Calculated properties

[GAM] MgSc2GeO6 in P-3m1, +1.6% (0001) biaxial strain, out-of-plane dimension fixed: frequency of the lowest Γ-point optical mode (negative values denote imaginary frequencies) = 28.47 cm⁻¹
[LDA (VWN)] LiCdBiF6 in P3: directional harmonic mean hole mass ⟨1/m_h*⟩⁻¹ = 1.664 m0
[AM05] LiAg2Si in Fm-3m: mean density of states in a window of roughly ±0.2 eV centred on E_F = 0.236 states/eV per atom, average Fermi velocity = 11.15 10⁵ m/s
[DFT (PBEsol)] ordered Sc0.75In0.25N in Pmmm, under biaxial strain of +2.4% in the (010) plane: calculated E_g = 0.57 eV
[r2SCAN meta-GGA] MgPb3O4 in P-43m: directional harmonic mean hole mass ⟨1/m_h*⟩⁻¹ = 1.006 m0
[HSE06 hybrid DFT] In2Ga3AsP4 in Imm2: calculated direct band gap = 1.588 eV, directional harmonic mean hole mass ⟨1/m_h*⟩⁻¹ = 0.209 m0
[r2SCAN meta-GGA] SrCd2Al3 in P6/mmm: theoretical density = 4.849 g/cm³, mean nearest-neighbor separation = 2.929 Å, cell parameter a = 5.825 Å, c lattice constant = 4.584 Å, average distance from the Cd site to its 6 nearest neighbors = 2.843 Å
[DD-RSH-CAM] Ba2Sb2O7 in Imma, cell parameters taken from Sr2Sb2O7: calculated E_g = 5.06 eV
[DFT-LDA] Be6TeO5 in P31m: volume per atom = 8.8 Å^3/atom
[HSE06 hybrid DFT] NiAg7 in Fm-3m (remark: doubtful: it includes the strain energy of another functional's geometry): formation energy per atom = 0.13 eV/atom
[DFT (PBEsol)] Cu3Si in Pm-3m, on the lattice of Cu3Ge (remark: without LO-TO splitting): highest-frequency Γ mode without LO–TO splitting = 241 cm⁻¹
[HSE06 hybrid DFT] CaZn3S2Se2 in R3m: m_e* = 0.19 m0
[optB88-vdW] NbS2 in R-3m: mean density of states in a window of roughly ±0.2 eV centred on E_F = 0.644 states/eV per atom, average Fermi velocity = 4.112 10⁵ m/s
[EAM (force field)] Fe2Pt3Ni in C2/m: Hill shear modulus = 54.40 GPa, Young's modulus (Voigt–Reuss–Hill average) = 150.3 GPa, ν (Hill average) = 0.382, longitudinal wave speed c_L in a polycrystal = 4.162 km/s, speed of sound (shear waves, polycrystal) = 1.822 km/s, θ_D from elastic constants = 262.1 K
[PET-OMat-S (machine-learned potential)] Ta2Pt3 in I4/mmm: frequency of the lowest Γ-point optical mode (negative values denote imaginary frequencies) = 61.14 cm⁻¹
[r2SCAN meta-GGA] ordered YSi0.25Ge0.75 in Cm: average nearest-neighbor distance around Si (CN = 2) = 2.592 Å, average nearest-neighbor distance around Ge (CN = 2) = 2.650 Å